Simulation summary

Formula  Symmetry  Case  Method  Remark  Result
Ba3Ru2NiO9  P-3m1  -  PBEsol+SOC  not the ground state; doubtful: the moment doesn't fit the electron count, so bands are partly filled on this k-mesh  maximum local spin moment 1.730 μB; maximum absolute site-resolved orbital moment m_orb 0.143 μB
BeTe (beryllium telluride)  F-43m  substitutional S on the Te site (S_Te), 6.25% S  HSE06  -  cell length a 5.582 Å; average distance from the dopant site to its 4 nearest neighbors 2.179 Å; volume change per atom -2.536 %
ScInGaN3  P3m1  Y substituting for Sc (site 2 of 2), 1 in 6  HSE06  doubtful: it includes the strain energy of another functional's geometry  substitutional energy 0.75 eV
Fe1 Nb2 S6  C2/m  -  rVV10  -  average volume per atom 19.6 Å³/atom
Ge3 Mg4 Sr1  P4/mmm  -  HSE03  -  calculated energy gap 0.00 eV
Nb6 Si5  C2/c  substitutional Zr on the Nb site (Zr_Nb) (8-fold site), 1 in 24  PBEsol  -  average DOS within approximately ±0.4 eV of the Fermi level 0.527 states/eV per atom
ordered AlP0.75As0.25  Amm2  neutral P vacancy (V_P) (site 1 of 4), 32-atom cell  PBEsol  doubtful  net spin magnetic moment per cell 0.331 μB; maximum local spin moment 0.029 μB
NpRu2Si2  I4/mmm  (100) surface, 6.2 Å film  PBEsol  doubtful: the result may have an error that comes from the set-up or the analysis  maximum local spin moment 3.597 μB
Mg2 S2 Se1 Zn1  Cmc21  (100) surface, 6.0 Å film  HSE06  -  calculated energy gap 3.76 eV
Zr6C2NSe3  C2/m  Cl substituting for Se (site 1 of 2), 1 in 9  HISS  -  average DOS within approximately ±0.4 eV of the Fermi level 0.351 states/eV per atom
Br1 C2 N2 Ni1 Rb1  I4/mmm  -  LDA+U  -  maximum local spin moment 1.702 μB
Cr1 Ga1 Mg14  P-6m2  neutral Mg vacancy (V_Mg) (next to 2 Ga and 10 Mg), 32-atom cell  PBEsol  doubtful  net spin magnetic moment per cell 7.539 μB
SrCaMnSe3  Cmcm  -  PBEsol  not the ground state  maximum local spin moment 4.073 μB
TaNi2Te3  P21/m  sheet, 2 layers  LDA  doubtful  vacuum work function 4.73 eV
Al3 As2 Ga1 Sb2  Cmm2  -  r2SCAN  -  effective mass of electrons 0.14 m_e
Ag5 Au6 Cu1  Immm  (001) surface, 18.2 Å film  PBEsol  -  surface energy 1.16 J m⁻²
Au2 Ba1 Se4 V1  I222  (001) surface, 8.3 Å film  r2SCAN  -  maximum local spin moment 1.209 μB
Cu1 P1 Y1  I41md  (110) surface, 4.1 Å film  PBEsol  -  vacuum work function 3.27 eV
ordered Ta0.5Nb0.5C  P4/nmm  -  PBEsol  -  average volume per atom 11.0 Å³/atom
Ba1 In1 Mg1 Sr1  F-43m  -  r2SCAN+D3(BJ)  -  heat of formation -0.31 eV per atom
In5 Pt1 Zr1  P4/mmm  neutral interstitial C (C_i), 28-atom cell, from the pure elements  HSE06  doubtful: it includes the strain energy of another functional's geometry  ΔE_f 2.93 eV
Hf5 N4  I4/m  (100) surface, 14.2 Å film  PBEsol  -  vacuum work function 2.85 eV
S3 Se1 Sn1 Ta1  P3m1  substitutional Ga on the Sn site (Ga_Sn), 1 in 4  HSE06+D3(BJ)  -  average DOS within approximately ±0.4 eV of the Fermi level 0.218 states/eV per atom
SnBiSe  P3m1  neutral Bi vacancy (next to 3 Bi and 3 Se), 24-atom cell  HSE06  -  calculated energy separation between the highest filled and lowest empty states 0.000 eV
Al7 Rh1 Ru6  P4/mmm  -  HSE06  -  incompressibility 224 GPa
ordered Zr0.25Ti0.75Se2  -  neutral Se vacancy (V_Se) (next to 2 Ti and 1 Zr) in a sheet, 36-atom cell  r2SCAN  -  vacuum work function 5.17 eV
Cu1 Ir2 Ti1  P4/mmm  substitutional Pd on the Cu site (Pd_Cu), 1 in 8  HISS  -  average DOS within approximately ±0.4 eV of the Fermi level 0.561 states/eV per atom
Fe1 Pt4  I4/m  (100) surface, 12.2 Å film  PBEsol  -  vacuum work function 5.27 eV
Mo2 Zn1  P-3m1  (10-10) surface, 11.5 Å film  PBEsol  -  surface energy 3.17 J m⁻²
KSO4  P-1  neutral O vacancy (site 1 of 4), 24-atom cell, from the pure elements  HSE06  doubtful: it includes the strain energy of another functional's geometry  ΔE_f -0.70 eV
Cl1 I1 O4 Pb2 Sb2  Amm2  -  HSE06  -  G_H 19.65 GPa; isotropic Young's modulus in the Voigt–Reuss–Hill (VRH) scheme 49.39 GPa; formation energy referenced to the Cmcm phases of PbSbO2I and PbSbO2Cl 13.83 meV atom⁻¹; Poisson's ratio (Hill) 0.257; longitudinal acoustic velocity (polycrystalline average) 2.940 km/s; transverse sound velocity v_t of the polycrystalline aggregate 1.682 km/s
Ge1 O8 Ti1 Zr2  C222  substitutional vanadium on the Ti site, 1 in 4  r2SCAN  -  net spin magnetic moment per cell 1 μB; maximum local spin moment 0.815 μB